First-principles data

bare monoclinic WO3(001), ordered monolayer of the amine C6H7N (R-NH2 → RNH2*, R = phenyl); rev-vdW-DF2 (remark: this kind of calculation missed its lab check); most favorable packing density by energy per molecule (1.84 or 3.69) 1.84 molecules/nm²
adsorbate-free W(110) surface, ordered monolayer of the amine C18H39N (R-NH2 → RNH2*, R = octadecyl); r2SCAN+rVV10 on rev-vdW-DF2 geometries (remark: this kind of calculation missed its lab check); energetically most favorable coverage on a per-molecule basis (out of 3.54, 4.04 and 4.72) 3.54 molecules/nm²
adsorbate-free Cu(111) surface, ordered monolayer of the amine C6H7N (R-NH2 → RNH2*, R = phenyl); BEEF-vdW on rev-vdW-DF2 geometries (remark: this kind of calculation missed its lab check; at one density or more, not every molecule is bonded to the surface); energetically most favorable coverage on a per-molecule basis (out of 3.64, 4.55 and 5.21) 3.64 molecules/nm²
bare α-Al2O3(0001) slab, ordered monolayer of the phosphonic acid C4H11O3P (R-PO(OH)2 → RPO3H* + H*, R = butyl, H* on a surface anion); BEEF-vdW on rev-vdW-DF2 geometries (remark: this kind of calculation missed its lab check; at one density or more, protons moved, so the layer isn't quite the equation's product; at one density or more, includes a rearrangement of the surface); energetically most favorable coverage on a per-molecule basis (out of 2.56, 3.41 and 5.11) 2.56 molecules/nm²
bare (-111)-oriented monoclinic HfO2 surface, ordered monolayer of the thiol C11H24S (R-SH → RS* + H*, R = undecyl, H* on a surface anion); rev-vdW-DF2 (remark: this kind of calculation missed its lab check; at one density or more, protons moved, so the layer isn't quite the equation's product); most favorable packing density by energy per molecule (2.29 or 4.58) 2.29 molecules/nm²